Simulation summary

Q: What does r²SCAN+rVV10 on rescaled rev-vdW-DF2 geometries give for Ta in place of one Ti atom 1.3 Å below the Al-terminated γ-TiAl(110) surface (indices of the four-atom cell) (remark: the same calculation in rev-vdW-DF2 missed its lab check on pure metals; the slab may have a lower magnetic state)?
A: The substitution energy of Ta for Ti relative to bulk Ta and bulk Ti is 0.37 eV and the segregation energy E_seg with respect to the same type of site at a depth of 4.2 Å (negative if this site is favoured) is 0.10 eV.

Task: estimate the DLPNO-CCSD(T)/CBS//B3LYP-D4 plus ωB97M-V/SMD solvation result for the CH3C(O)OOH + GeH(OH)(GeH3)2 reaction yielding CH3COOH + GeH(OH)(GeH3)(OGeH3) in water (in pure water, 1 M undissociated molecules, continuum solvation only) (remark: checked against only a few measurements).
Answer: Gibbs free energy change for the reaction at 25 °C -374.3 kJ/mol

Task: estimate the rev-vdW-DF2 result for substitutional Bi on the Se site in freestanding 2H-WSe2 monolayer (remark: a lower bound, as the guest's own compounds aren't counted; not checked against measurements).
Answer: formation enthalpy of the neutral defect in the W-rich limit, with the Bi chemical potential set by solid Bi 1.70 eV and formation enthalpy of the neutral defect in the Se-rich limit, with the Bi chemical potential set by solid Bi 2.44 eV

Task: estimate the GGA-PBEsol result for the band of the P-P stretch of PH2 bonded to P (mixed with the motion of the slab's own bonds; one mode per cell) at the reacting site after the step PH3(g) + H* → PH2* + H2(g) (at a surface P atom; with one H on each dimer) on H-covered In0.5Ga0.5P(001)-2×2 (A_cell = 1.3 nm²) (remark: not checked against measurements; the product may have lower forms; rough, from few k-points).
Answer: IR intensity per cell summed over both in-plane directions 2.3 km/mol

Q: What does ωB97M-V/C-PCM//B3LYP-D4 give for the aqueous reaction H2O + SiH3(GeH3) → SiH2(OH)(GeH3) + H2 (undissociated molecules at 1 mol/L in pure water, no explicit solvent) (remark: checked against only a few measurements)?
A: The Gibbs free energy change for the reaction at 25 °C is -57.1 kJ/mol.

Q: What does r²SCAN give for F on C's site in C (Fd-3m) (in its lowest form at each charge)?
A: The charge-state -1 relaxation volume, Fermi level pinned to the valence band edge is 7.3 Å³, the charge-state -1 relaxation volume, Fermi level pinned to the conduction band edge is 6.5 Å³, the strain derivative of the defect formation energy, dE_f/dε, for biaxial tension in the (001) plane, q = -1, E_F at the VBM is -368 meV/%, the strain sensitivity of the defect formation energy under [110] uniaxial tensile stress, signed minimum over orientations (q = -1, Fermi level at VBM) is -230 meV/% and the upper limit over orientations of the formation energy vs. tensile strain slope, uniaxial stress along [110], charge -1, Fermi energy at the valence band edge is -133 meV/%.

Task: estimate the r²SCAN ΔSCF on r²SCAN+rVV10 geometries result for a Cl atom (bonded to B; accepting 2 H bonds from O) of intact adsorbed BCl3 on a-InGaZnO4 (6.9 OH/nm²) (surface coverage 0.86 nm⁻²) (remark: not checked against measurements; one small patch, and a learned potential made the glass; the surface is metastable, as it has a lower form; a bond of the surface opens).
Answer: ΔE_B(Cl 2p3/2) relative to B-bonded Cl in BCl3 gas -2.77 eV, Cl 2p3/2 BE shift, initial-state part (reference: Cl bonded to B in gas-phase BCl3) -1.17 eV and final-state contribution to the Cl 2p3/2 core-level shift relative to Cl bonded to B in gas-phase BCl3 -1.60 eV

Task: estimate the r²SCAN+rVV10 result for ferroelectric orthorhombic (Pca2_1) Hf0.5Zr0.5O2(111) sandwiched between short-circuited Rh(111) electrodes (6 cation planes thick, ordered alloy, fcc Rh strained to fit the film, abrupt single-domain model, polarization counted from cubic fluorite, polarized from bottom to top, with one O vacancy just under cation plane 6 from the bottom (by its place in the cubic fluorite), on a site that is threefold in the bulk, one per 45 Å², neutral cell, planes counted from the interface that the polarization points away from) (remark: not checked against measurements).
Answer: Fermi-level density of states of cation layer 1 0.052 per eV per cation, Fermi-level density of states of cation layer 2 0.0032 per eV per cation, Fermi-level density of states of cation layer 3 0.00018 per eV per cation, Fermi-level density of states of cation layer 4 0.00039 per eV per cation, Fermi-level density of states of cation layer 5 0.0075 per eV per cation and Fermi-level density of states of cation layer 6 0.094 per eV per cation

Q: What does PBE0-D4//rev-vdW-DF2 give for solid Lu(C2H12B2N)3(thf) (C2H12B2N has SMILES [BH3-][N+]([BH3-])(C)C) (molecular solid crystallizing in P21/c, primitive cell containing 4 formula units) (remark: the same calculation in rev-vdW-DF2 missed its lab check on differences between like compounds)?
A: The sublimation energy at 0 K without ZPE is 127.5 kJ/mol, the latent heat of sublimation at 298 K, estimated by subtracting 2RT from the static energy is 122.5 kJ/mol and the dispersion component (D4) of the static energy of sublimation is 131.5 kJ/mol.

Task: estimate the r²SCAN-D4//ωB97X-D3(BJ) result for the loss of CO from W(CO)4(N2) to give W(CO)3(N2) in the gas phase (remark: not checked against measurements).
Answer: bond cleavage energy at 0 K 2.05 eV

Q: What does PW6B95-D3(BJ)//ωB97X-D3(BJ) give for the product complex for the gas-phase ligand-exchange reaction Al(CH3)2Cl + Al(C2H5)3 → Al(C2H5)(CH3)2 + Al(C2H5)2Cl (2S+1 = 1) (remark: not checked against measurements)?
A: The enthalpy minus the summed enthalpies of the isolated reactants, all at 298 K is -111.7 kJ/mol.

Q: What does RPBE//r²SCAN+rVV10 give for the reaction Si2H6 → SiH3* + SiH3* (dissociative adsorption) on Rh(111) clean surface (lateral cell area of 0.99 nm²) (remark: not checked against measurements; its electronic state is in doubt; other bonds change too; r2SCAN+rVV10's magnetism here may be an artefact)?
A: The reaction energy from separated reactants to product is -4.25 eV.